Simulation summary

When C₁₄H₈N₄S₆ (space group P1̄) is calculated with r2SCAN+rVV10, the mean Bader basin volume (C) is 9.4 Å³, the mean Bader basin volume (H) is 6.0 Å³, the mean Bader basin volume (N) is 22.2 Å³ and the mean Bader basin volume (S) is 23.2 Å³.